| formula | symmetry | case | functional | result |
|---|---|---|---|---|
| Bi2SnSr | P4/mmm | 119Sn Mössbauer effect | r2SCAN+rVV10 | Sn isomer shift relative to CaSnO3 or SnO2 2.81 mm/s; tin quadrupole splitting Δ -0.84 mm/s; EFG Vzz (Sn) 10.1 ×10²¹ V/m²; EFG asymmetry parameter η at the Sn site 0.00 |
| Pd5SnY | P4/mmm | 119Sn Mössbauer effect | DFT (r2SCAN) | Sn isomer shift relative to CaSnO3 or SnO2 1.64 mm/s; tin quadrupole splitting Δ 0.29 mm/s; EFG Vzz (Sn) -3.50 ×10²¹ V/m²; EFG asymmetry parameter η at the Sn site 0.00 |
| AuPd3Sn2 | P-3m1 | 119Sn Mössbauer effect | DFT (r2SCAN) | Sn isomer shift relative to CaSnO3 or SnO2 1.71 mm/s; tin quadrupole splitting Δ -0.70 mm/s; EFG Vzz (Sn) 8.44 ×10²¹ V/m²; EFG asymmetry parameter η at the Sn site 0.00 |
| F6MoSn | C2/m | 119Sn Mössbauer effect | DFT (r2SCAN) | Sn isomer shift relative to CaSnO3 or SnO2 4.63 mm/s; tin quadrupole splitting Δ 0.49 mm/s; EFG Vzz (Sn) -5.90 ×10²¹ V/m²; EFG asymmetry parameter η at the Sn site 0.16 |
| PtZnSn | Pnma | 119Sn Mössbauer spectrum | DFT (r2SCAN) | Sn isomer shift relative to CaSnO3 or SnO2 1.74 mm/s; tin quadrupole splitting Δ 0.36 mm/s; EFG Vzz (Sn) -4.22 ×10²¹ V/m²; EFG asymmetry parameter η at the Sn site 0.33 |
| LaHfSn3 | P63/mmc | 119Sn Mössbauer spectrum | DFT (r2SCAN) | Sn isomer shift relative to CaSnO3 or SnO2 1.94 mm/s; tin quadrupole splitting Δ 0.65 mm/s; EFG Vzz (Sn) 6.82 ×10²¹ V/m²; EFG asymmetry parameter η at the Sn site 1 |
| F2H4N2Sn | C2/m | 119Sn Mössbauer effect | r2SCAN+rVV10 | Sn isomer shift relative to CaSnO3 or SnO2 0.26 mm/s; tin quadrupole splitting Δ -1.19 mm/s; EFG Vzz (Sn) 14.2 ×10²¹ V/m²; EFG asymmetry parameter η at the Sn site 0.22 |
| CaInLaSn | Pmmm | 119Sn Mössbauer effect | DFT (r2SCAN) | Sn isomer shift relative to CaSnO3 or SnO2 2.04 mm/s; tin quadrupole splitting Δ 1.50 mm/s; EFG Vzz (Sn) -17.0 ×10²¹ V/m²; EFG asymmetry parameter η at the Sn site 0.63 |
| BaIn3Sn | Imm2 | 119Sn Mössbauer effect | DFT (r2SCAN) | Sn isomer shift relative to CaSnO3 or SnO2 2.04 mm/s; tin quadrupole splitting Δ -0.17 mm/s; EFG Vzz (Sn) 1.96 ×10²¹ V/m²; EFG asymmetry parameter η at the Sn site 0.52 |
| MgSnGe2O6 | C2/c | 119Sn Mössbauer spectrum | DFT (r2SCAN) | Sn isomer shift relative to CaSnO3 or SnO2 3.04 mm/s; tin quadrupole splitting Δ 2.11 mm/s; EFG Vzz (Sn) -25.3 ×10²¹ V/m²; EFG asymmetry parameter η at the Sn site 0.19 |
| K8Sb4Sn | Fd-3m | 119Sn Mössbauer effect | r2SCAN+rVV10 | Sn isomer shift relative to CaSnO3 or SnO2 1.90 mm/s; tin quadrupole splitting Δ 0.00 mm/s |
| La3OSn | C2/m | 119Sn Mössbauer effect | r2SCAN+rVV10 | Sn isomer shift relative to CaSnO3 or SnO2 1.87 mm/s; tin quadrupole splitting Δ 0.67 mm/s; EFG Vzz (Sn) -8.03 ×10²¹ V/m²; EFG asymmetry parameter η at the Sn site 0.18 |
| AuPdSn2 | P-3m1 | 119Sn Mössbauer effect | DFT (r2SCAN) | Sn isomer shift relative to CaSnO3 or SnO2 2.06 mm/s; tin quadrupole splitting Δ -0.24 mm/s; EFG Vzz (Sn) 2.84 ×10²¹ V/m²; EFG asymmetry parameter η at the Sn site 0.00 |
| Cl8InPuSn2 | P-1 | 119Sn Mössbauer effect | DFT (r2SCAN) | Sn isomer shift relative to CaSnO3 or SnO2 3.95 mm/s; tin quadrupole splitting Δ 1.26 mm/s; EFG Vzz (Sn) -15.0 ×10²¹ V/m²; EFG asymmetry parameter η at the Sn site 0.27 |
| SnSr5Te6 | C2/m | 119Sn Mössbauer effect | r2SCAN+rVV10 | Sn isomer shift relative to CaSnO3 or SnO2 3.86 mm/s; tin quadrupole splitting Δ 0.02 mm/s; EFG Vzz (Sn) -0.192 ×10²¹ V/m²; EFG asymmetry parameter η at the Sn site 0.24 |
| Rb3Ca2SnCl9 | P-3m1 | 119Sn Mössbauer spectrum | r2SCAN+rVV10 | Sn isomer shift relative to CaSnO3 or SnO2 4.44 mm/s; tin quadrupole splitting Δ 0.02 mm/s; EFG Vzz (Sn) -0.199 ×10²¹ V/m²; EFG asymmetry parameter η at the Sn site 0.00 |
| Ga3Ir4La2Sn | P-4m2 | 119Sn Mössbauer effect | DFT (r2SCAN) | Sn isomer shift relative to CaSnO3 or SnO2 1.60 mm/s; tin quadrupole splitting Δ 0.47 mm/s; EFG Vzz (Sn) -5.63 ×10²¹ V/m²; EFG asymmetry parameter η at the Sn site 0.00 |
| Ca3Rh9Sn3Si2 | P-62m | 119Sn Mössbauer spectrum | DFT (r2SCAN) | Sn isomer shift relative to CaSnO3 or SnO2 1.44 mm/s; tin quadrupole splitting Δ -0.82 mm/s; EFG Vzz (Sn) 9.82 ×10²¹ V/m²; EFG asymmetry parameter η at the Sn site 0.12 |
| Ni5Sn2Sr | Immm | 119Sn Mössbauer effect | DFT (r2SCAN) | Sn isomer shift relative to CaSnO3 or SnO2 1.75 mm/s; tin quadrupole splitting Δ 0.98 mm/s; EFG Vzz (Sn) -11.0 ×10²¹ V/m²; EFG asymmetry parameter η at the Sn site 0.67 |
| C2CuHf4Sn | P-6m2 | 119Sn Mössbauer effect | DFT (r2SCAN) | Sn isomer shift relative to CaSnO3 or SnO2 2.00 mm/s; tin quadrupole splitting Δ 2.34 mm/s; EFG Vzz (Sn) -28.2 ×10²¹ V/m²; EFG asymmetry parameter η at the Sn site 0.00 |
| Au3BaSn4 | P4/mmm | 119Sn Mössbauer effect | DFT (r2SCAN) | Sn isomer shift relative to CaSnO3 or SnO2 2.35 mm/s; tin quadrupole splitting Δ -0.31 mm/s; EFG Vzz (Sn) 3.47 ×10²¹ V/m²; EFG asymmetry parameter η at the Sn site 0.76 |
| As4Cs2SnZn3 | C222 | 119Sn Mössbauer effect | r2SCAN+rVV10 | Sn isomer shift relative to CaSnO3 or SnO2 1.60 mm/s; tin quadrupole splitting Δ 0.19 mm/s; EFG Vzz (Sn) -2.30 ×10²¹ V/m²; EFG asymmetry parameter η at the Sn site 0.00 |
| NiO6PtSn | P42nm | 119Sn Mössbauer effect | DFT (r2SCAN) | Sn isomer shift relative to CaSnO3 or SnO2 0.22 mm/s; tin quadrupole splitting Δ -0.67 mm/s; EFG Vzz (Sn) 8.03 ×10²¹ V/m²; EFG asymmetry parameter η at the Sn site 0.23 |
| NiRhSn4 | P4/mmm | 119Sn Mössbauer effect | DFT (r2SCAN) | Sn isomer shift relative to CaSnO3 or SnO2 1.86 mm/s; tin quadrupole splitting Δ 0.25 mm/s; EFG Vzz (Sn) 2.61 ×10²¹ V/m²; EFG asymmetry parameter η at the Sn site 1 |
| BaSn3Zn3 | R-3m | 119Sn Mössbauer effect | DFT (r2SCAN) | Sn isomer shift relative to CaSnO3 or SnO2 2.39 mm/s; tin quadrupole splitting Δ 1.47 mm/s; EFG Vzz (Sn) -15.6 ×10²¹ V/m²; EFG asymmetry parameter η at the Sn site 0.96 |
| YCuSnSe3 | P21/m | 119Sn Mössbauer spectrum | r2SCAN+rVV10 | Sn isomer shift relative to CaSnO3 or SnO2 3.96 mm/s; tin quadrupole splitting Δ -0.27 mm/s; EFG Vzz (Sn) 2.84 ×10²¹ V/m²; EFG asymmetry parameter η at the Sn site 0.95 |
| Au2Pd5Sn | I4/mmm | 119Sn Mössbauer effect | DFT (r2SCAN) | Sn isomer shift relative to CaSnO3 or SnO2 1.55 mm/s; tin quadrupole splitting Δ 0.30 mm/s; EFG Vzz (Sn) -3.61 ×10²¹ V/m²; EFG asymmetry parameter η at the Sn site 0.00 |
| TaRhSn | F-43m | 119Sn Mössbauer spectrum | DFT (r2SCAN) | Sn isomer shift relative to CaSnO3 or SnO2 1.39 mm/s; tin quadrupole splitting Δ 0.00 mm/s |
| KScSnBr6 | P-31c | 119Sn Mössbauer spectrum | r2SCAN+rVV10 | Sn isomer shift relative to CaSnO3 or SnO2 4.21 mm/s; tin quadrupole splitting Δ -0.12 mm/s; EFG Vzz (Sn) 1.40 ×10²¹ V/m²; EFG asymmetry parameter η at the Sn site 0.00 |
| CuPdS4Sn | Imma | 119Sn Mössbauer effect | DFT (r2SCAN) | Sn isomer shift relative to CaSnO3 or SnO2 1.36 mm/s; tin quadrupole splitting Δ 0.46 mm/s; EFG Vzz (Sn) -5.53 ×10²¹ V/m²; EFG asymmetry parameter η at the Sn site 0.06 |
| Ag3Bi2SnTe6 | C2/m | 119Sn Mössbauer effect | r2SCAN+rVV10 | Sn isomer shift relative to CaSnO3 or SnO2 2.97 mm/s; tin quadrupole splitting Δ -0.07 mm/s; EFG Vzz (Sn) 0.78 ×10²¹ V/m²; EFG asymmetry parameter η at the Sn site 0.51 |
| Cl6Sn2Tl | C2/m | 119Sn Mössbauer effect | r2SCAN+rVV10 | Sn isomer shift relative to CaSnO3 or SnO2 3.07 mm/s; tin quadrupole splitting Δ 0.64 mm/s; EFG Vzz (Sn) -7.47 ×10²¹ V/m²; EFG asymmetry parameter η at the Sn site 0.43 |